Simulation summary

formula, symmetry, case, method, remark, result
AlAg3, Cmmm, same cell size and shape as Zn3Al, r²SCAN+SOC, -, density of states within about 0.2 eV of the Fermi level 0.244 states/eV per atom
RbI2, I4/mmm, -, hybrid DFT (HSE06), without LO-TO splitting, top optical phonon 175 cm⁻¹